Q: What does r2SCAN with semicore states give for an O atom (bonded to 3 In and 1 Zn at 2.00 to 2.20 Å) in amorphous InGaZnO$_{4}$ quenched at 270 K/ps (defect-free, quenched sample 3) (remark: such values missed their lab check; a learned potential made the glass)?
A: The ¹⁷O quadrupolar coupling constant C_Q is 3.32 MHz.

Task: estimate the LAK on r2SCAN geometries result for an O atom (bonded to 1 In and 2 Ga; 3.17 Å from the defect) at interstitial H (charge -1; as a hydroxyl; nearest metals Ga at 2.6 Å, Ga at 2.6 Å, In at 2.8 Å, Ga at 3.1 Å and Ga at 3.1 Å) in amorphous In-Ga mixed oxide with a molar In-to-Ga ratio of 1:5 (remark: such values missed their lab check; a learned potential made the glass; metals trap two of the electrons, and in HSE06 such forms are almost never as stable as charge +1).
Answer: ¹⁷O quadrupolar coupling constant C_Q 4.42 MHz

Q: What does LAK on r2SCAN geometries give for an O atom (bonded to 2 In and 1 Ga; 3.63 Å from the defect) at interstitial H (charge +1; as a hydroxyl; nearest metals Ga at 2.3 Å, Zn at 2.5 Å, Zn at 2.9 Å, In at 3.0 Å and In at 3.1 Å) in amorphous In-Ga-Zn oxide (In:Ga:Zn = 2:2:1) (remark: such values missed their lab check; a learned potential made the glass)?
A: The ¹⁷O quadrupolar coupling constant C_Q is 4.81 MHz.

Task: estimate the HSE06 on r2SCAN geometries result for an O atom (bonded to 2 In and 1 Ga; 3.14 Å from the defect) at an O vacancy (charge +2; the missing O was bonded to 1 In and 2 Ga; nearest metals In at 1.9 Å, Ga at 2.0 Å, Ga at 2.1 Å, In at 3.3 Å and In at 3.4 Å) in amorphous In-Ga oxide (In:Ga = 1:2) (remark: such values missed their lab check; a learned potential made the glass; includes a lasting rearrangement of the glass).
Answer: ¹⁷O quadrupolar coupling constant C_Q 2.84 MHz